Th-Sc compound Th$_3$Sc (#221)
functional: PBEsol
G$_{VRH}$: 33.58 GPa
E$_{Hill}$: 84.44 GPa
largest normal-mode wavenumber at the simulation cell's Brillouin-zone center: 152.2 cm⁻¹
Hill-averaged Poisson ratio: 0.257
longitudinal wave velocity of the polycrystalline aggregate: 3.115 km/s
transverse elastic wave velocity in the polycrystal: 1.780 km/s

PtSeTe (P3m1), neutral Pt-on-Se antisite, 27-atom cell, from the pure elements
functional: PET-OMAD-S (machine-learned potential)
E$_{form}$: 0.74 eV

W$_3$MoGeSi$_7$ (#25), neutral antisite Ge on the W sublattice (next to 1 Ge and 9 Si), 24-atom supercell, elemental reference states
functional: PBE
remark: doubtful: it includes the strain energy of another functional's geometry
E$_{form}$: 5.24 eV

WMoN2 (P3m1)
functional: PET-MAD-S 1.6 (machine-learned potential)
V/N: 11.8 Å3/atom

SrCdF4 (P4/mmm)
functional: r²SCAN
V/N: 14.5 Å3/atom

sodium copper selenide NaCuSe (#129), (100)-oriented surface, 8.1 Å thick
functional: r²SCAN
surface energy: 0.46 J m⁻²

TiH (Fm-3m), neutral H interstitial, 54-atom cell
functional: rev-vdW-DF2
DOS near E$_F$ (about ±0.4 eV): 0.813 states/eV per atom

Fe2Se3O9 (P63/m)
functional: HSE06
remark: not the ground state
computed width of the largest electronic gap close to E$_F$: 2.941 eV
computed highest occupied to lowest unoccupied eigenvalue gap: 2.941 eV
largest local magnetic moment (spin contribution): 4.226 μ_B